First-principles data

CuGe3Si (space group R-3m) by Meep, on r²SCAN => wire-grid polarisation extinction ratio for 365 nm light 47.2 dB, WGP transmittance at 365 nm 59 %